Computed values

Y5SiBi2 in Pnma by r2SCAN+rVV10 → magnetization 0.052 T, spin polarization at the Fermi level -11 %
Y3Si3O10F in P2_1/c by DFT-r2SCAN → ratio of bulk to shear moduli (K/G) 2.15, longitudinal sound velocity 7.10 km s⁻¹, transverse speed of sound 3.81 km s⁻¹, Debye velocity 4.25 km s⁻¹, θD 547 K, κ_min 1.5 W/(m·K)
Nb4GeB2P in P-6m2 by DFT-r2SCAN → Drude plasma energy ħΩ_p 3.64 eV, RMS Fermi velocity 4.42 ×10⁵ m/s, bulk resistivity × electron mean free path 18.3 ×10⁻¹⁶ Ω m², min. plasma freq. 2.75 eV, largest principal value of ωp 4.96 eV, figure of merit ρλ along the optimal transport axis 11.3 ×10⁻¹⁶ Ω m²
AlZnIr2Co2Zr2 in P-4m2 by DFT-r2SCAN → abs(CQ) for Zn 0.810 MHz, highest-frequency Zn NQR line 0.225 MHz, EFG Vzz (Al) 0.11 ×10²¹ V/m², asymmetry parameter η of the Al EFG tensor 0.92, abs(CQ) for Al 0.387 MHz, highest-frequency Al NQR line 0.104 MHz
orthorhombic IrV by DFT-r2SCAN → hydrostatic bulk modulus 276 GPa
CdReO4Cl in C2/m by r2SCAN with spin–orbit coupling → valence-band spin splitting 0.00 meV, coefficient α of the SOC-induced valence-band spin splitting 0.00 eV Å, conduction-electron spin splitting 0.00 meV, conduction-band spin-splitting constant α 0.00 eV Å
Li2SrSiO4 in P3121 by DFT-HSE06 → calculated band gap 6.5 eV
C13H13F3O2 in P-1 by r2SCAN+rVV10 → average Bader charge of C 0.25 e, average Bader charge of H 0.09 e, average Bader charge of O -1.20 e, average Bader charge of F -0.68 e